DFT results

ωB97M-V/SMD//B3LYP-D4 predicts that Si-C bond breaking by HF in the water-solvated SiF3-CH3 cluster model of a low-permittivity organosilicate (2 further explicit waters, etchant at 1 mol/L, associative path) (remark: this method missed its lab check) has a gas-phase electronic contribution to ΔG‡ at 25 °C of 96.4 kJ mol⁻¹, a ΔΔG‡_solv (continuum model, 25 °C) of -4.9 kJ mol⁻¹, a zero-point energy contribution to the Gibbs free energy of activation at 25 °C of 0.6 kJ mol⁻¹, a thermal enthalpy part of the Gibbs energy barrier at 25 °C of -1.6 kJ mol⁻¹ and a -TΔS term in the Gibbs free energy barrier at 25 °C of 52.2 kJ mol⁻¹.
ωB97M-V/SMD//B3LYP-D4 predicts that silicon–hydrogen bond cleavage by the OH⁻ ion in water for silicon modeled as a Si(SiH3)3-H cluster (3 further explicit waters, etchant at 1 mol/L, associative path) (remark: this method missed its lab check) has a gas-phase electronic contribution to ΔG‡ at 25 °C of -27.2 kJ mol⁻¹, a ΔΔG‡_solv (continuum model, 25 °C) of 52.8 kJ mol⁻¹, a zero-point energy contribution to the Gibbs free energy of activation at 25 °C of -3.0 kJ mol⁻¹, a thermal enthalpy part of the Gibbs energy barrier at 25 °C of -0.5 kJ mol⁻¹ and a -TΔS term in the Gibbs free energy barrier at 25 °C of 54.4 kJ mol⁻¹.